At the PET-OMAD-S (machine-learned potential) level, SnSeTe (space group P3m1) (remark: doubtful: it includes the strain energy of another functional's geometry) shows a formation energy of -0.21 eV/atom.